Computed values

We ran DFT-r2SCAN on an O atom (bonded to 1 In and 2 Ga; 3.05 Å from the defect) at an O vacancy holding one H (charge -1; as H on metal; the missing O was bonded to 3 In and 1 Ga; nearest metals Ga at 2.0 Å, Ga at 2.2 Å, In at 2.3 Å, In at 2.3 Å and In at 2.9 Å) in am-InGaZnO₄ (remark: not checked against measurements; a learned potential made the glass; metals trap two of the electrons, and in HSE06 such forms are almost never as stable as charge +1; includes a lasting rearrangement of the glass; without the cell's charged background, about 0.2 eV higher per unit of positive charge; with the core hole its sign may differ) and found that its initial-state O 1s binding-energy shift (relative to its element's mean in the defect-free film) is -0.04 eV and its initial-state O 1s binding-energy shift (relative to the same atom without the defect) is -0.07 eV.